PET-OMAD-S (machine-learned potential) gives orthorhombic AgAsAuNa in Amm2, #38 ((1,1) superlattice) a cell volume per atom of 19.4 Å³ per atom.